{"formula": "GaZn₂AgSe₄", "sg": "Pm, No. 6", "case": "electron carriers", "xc": "HSE06 with spin–orbit coupling", "peak τ-scaled power factor σS²/τ at 900 K under the constraint abs(S) ≥ 100 μV K⁻¹ [×10¹⁰ W/(m K² s)]": 7.2}
{"formula": "InSbTe₃", "sg": "R3m, No. 160", "case": "electron carriers", "xc": "r²SCAN with spin–orbit coupling", "remark": "The undoped crystal's own electrons and holes change the coefficient by 10 μV/K or more up to 10¹⁹ per cm³ at 300 K, up to 10²⁰ at 600 K and up to 10²⁰ at 900 K, and the second set's often at heavier doping and lower temperature too. Those values hang on the overlap, and on giving electrons and holes the same relaxation time. r2SCAN can close a real gap. HSE06 gives these bands a gap of 0.12 eV", "Seebeck coefficient α for a doping density of 1e+18/cm³ at 300 K [uV/K]": -79, "Seebeck coefficient α for a doping density of 1e+19/cm³ at 300 K [uV/K]": -120, "Seebeck coefficient α for a doping density of 1e+20/cm³ at 300 K [uV/K]": -126, "Seebeck coefficient α for a doping density of 1e+21/cm³ at 300 K [uV/K]": -41}
{"formula": "1T-PtSe₂", "case": "holes", "xc": "HSE06 with spin–orbit coupling", "Seebeck coefficient α for a doping density of 1e+18/cm³ at 900 K [uV/K]": -104, "Seebeck coefficient α for a doping density of 1e+19/cm³ at 900 K [uV/K]": -92, "Seebeck coefficient α for a doping density of 1e+20/cm³ at 900 K [uV/K]": 30}
{"formula": "Mg₄P₆N₁₂S", "sg": "I4̄3m, No. 217", "xc": "r2SCAN", "lattice vibrational free energy at 50 K [meV/atom]": 106, "lattice vibrational free energy at 100 K [meV/atom]": 105, "lattice vibrational free energy at 200 K [meV/atom]": 101, "lattice vibrational free energy at 298 K [meV/atom]": 92, "lattice vibrational free energy at 600 K [meV/atom]": 35, "lattice vibrational free energy at 1000 K [meV/atom]": -90}
{"formula": "ordered Mg₀.₅Hg₀.₅SiP₂", "sg": "I4̄, No. 82", "xc": "r2SCAN", "remark": "signs depend on the cell's orientation", "second harmonic generation (SHG) coefficient d14 [pm/V]": -74.7, "second harmonic generation (SHG) coefficient d31 [pm/V]": 2.57}
{"formula": "SrCaVF6", "sg": "P-31c", "xc": "r²SCAN+U", "√⟨u²⟩ per Cartesian component for Sr at 0 K [Å]": 0.043, "√⟨u²⟩ per Cartesian component for Ca at 0 K [Å]": 0.051, "√⟨u²⟩ per Cartesian component for V at 0 K [Å]": 0.045, "√⟨u²⟩ per Cartesian component for F at 0 K [Å]": 0.069}
{"formula": "CaSe₂", "sg": "I4/mcm, No. 140", "case": "at 600 K", "xc": "r2SCAN", "lattice thermal conductivity along the a axis within a single 100 nm grain [W/mK]": 1.5, "intragranular κ_lat along the b axis (grain size 100 nm) [W/mK]": 1.5, "κ_L ∥ c (within one 100 nm grain) [W/mK]": 1.1}
{"formula": "ordered Sn₀.₂₅Ge₀.₇₅O₂", "sg": "Immm, No. 71", "case": "holes", "xc": "r²SCAN with spin–orbit coupling", "peak relaxation-time-normalized power factor at 300 K [×10¹⁰ W/(m K² s)]": 4.8, "peak relaxation-time-normalized power factor at 600 K [×10¹⁰ W/(m K² s)]": 13, "peak relaxation-time-normalized power factor at 900 K [×10¹⁰ W/(m K² s)]": 24}